| Formula | Symmetry | System | Method | Remark | Result |
|---|---|---|---|---|---|
| CoRu | No. 51 | - | BEEF-vdW | - | magnetic moment per atom 0.48 μB per atom |
| Al3Cr | No. 139 | +2% uniaxial strain along [001], other dimensions held | DFT-HSE06 | not the ground state | density of states within about 0.2 eV of the Fermi energy 0.236 states/eV per atom; near-E_F spin polarization -24.35 %; highest spin magnetic moment among all atomic sites 3.179 Bohr magnetons |
| BiO6Pb2Sc | No. 148 | - | DFT-r2SCAN | - | ΔH_f -1.81 eV per atom |
| Bi2O6Sr | No. 162 | +2% uniaxial strain along [11-20] | evGW0@PBEsol | - | computed smallest valence-to-conduction band gap at the same k-point 2.916 eV; optical transition energy (median) 8.784 eV |
| Cr3Te4 | No. 148 | on the lattice of Mo3Te4 | PET-OMat-S (machine-learned potential) | - | VRH shear modulus G 14.34 GPa; Hill Young's modulus E_H 33.40 GPa; second-order elastic constant C11 36.28 GPa; second-order elastic constant C12 4.31 GPa; second-order elastic constant C13 7.91 GPa; second-order elastic constant C33 36.83 GPa |
| cobalt digermanide | No. 12 | - | PET-OMat-S (machine-learned potential) | - | ΔH_f -0.13 eV per atom |
| Cu4PbS4Se2Sn | No. 8 | - | DFT-r2SCAN | - | average distance from the Sn site to its 4 nearest neighbors 2.525 Å |
| Ga2LaNi4Y | No. 187 | - | DFT-r2SCAN | - | ΔH_f -0.53 eV per atom |
| CoGaGe | No. 62 | -0.75% biaxial strain in the (001) plane | DFT-r2SCAN | - | cell volume per atom 14.2 Å³ per atom |
| CeRuSbO | P4/nmm | on the lattice of CeRuAsO | DFT-PBEsol | - | mean nearest-neighbor separation 2.415 Å; average distance from the Sb site to its 4 nearest neighbors 2.517 Å |
| KPSn | No. 186 | - | PET-MAD-S 1.6 (machine-learned potential) | - | cell volume per atom 29.5 Å³ per atom |
| CsGd4O8Rb3 | No. 166 | - | HSE12 | - | Debye characteristic temperature from elastic data 333.9 K |